Simulation summary

* zinc-blende Ge<sub>0.5</sub>Si<sub>0.5</sub> in #216, lithium in an interstitial position, ordered structure, +1 charge state: DFT-HSE06 nearest-neighbor Li–Ge distance (4 Ge atoms) 2.48 Å, Li–Ge bond-stretching stiffness for each of the 4 Ge atoms closest to Li 2.5 eV/Å², nearest-neighbor Li–Si distance (6 Si atoms) 2.79 Å, Li–Si bond-stretching stiffness for each of the 6 Si atoms closest to Li 0.9 eV/Å²
* germanium-I, lithium in an interstitial position, q = +1: DFT-r2SCAN nearest-neighbor Li–Ge distance (4 Ge atoms) 2.54 Å, Li–Ge bond-stretching stiffness for each of the 4 Ge atoms closest to Li 2.2 eV/Å², 5th to 10th shortest Li–Ge interatomic distance 2.87 Å, bond-stretching force constant k between Li and its 5th through 10th closest Ge atoms 0.8 eV/Å²